gallium(III) nitride (GaN), Mn–Cd complex (Mn<sub>Ga</sub>–Cd<sub>Ga</sub>), charge -1, spin 2, about Cs symmetry, nucleus: Mn with 4 N at 1.87 to 2.01 Å, part of the defect and with the most spin by DD-PBE0 on HSE06 geometries (remark: transition-metal guests' couplings missed their lab check; the orbital term is left out, and may be large) -> ⁵⁵Mn Fermi contact parameter -97.9 MHz, axial hyperfine constant b(⁵⁵Mn) (A∥ = A<sub>iso</sub> + 2b) -19.5 MHz
monoclinic zirconium oxide, Zr-site Mn, charge +1, spin 2, about C1 symmetry, nucleus: Mn with 6 O at 1.83 to 2.05 Å, part of the defect and with the most spin by HSE06 hybrid DFT (remark: transition-metal guests' couplings missed their lab check; the orbital term is left out, and may be large) -> ⁵⁵Mn Fermi contact parameter -98.6 MHz, axial hyperfine constant b(⁵⁵Mn) (A∥ = A<sub>iso</sub> + 2b) 6.06 MHz
3C-carborundum in F-43m, No. 216, Si-site Mn, 3C polytype, charge -1, spin 2, about Cs symmetry, nucleus: Mn with 4 C at 2.01 to 2.02 Å, part of the defect and with the most spin by HSE06 hybrid DFT (remark: transition-metal guests' couplings missed their lab check; the orbital term is left out, and may be large) -> ⁵⁵Mn Fermi contact parameter -71.0 MHz, axial hyperfine constant b(⁵⁵Mn) (A∥ = A<sub>iso</sub> + 2b) 5.41 MHz